Calculated properties

compound & symmetry & theory & average DOS within approximately ±0.4 eV of the Fermi level [states/eV per atom] \\
\hline
SnGe2 & C2/m, No. 12 & r2SCAN+rVV10 & 0.057 \\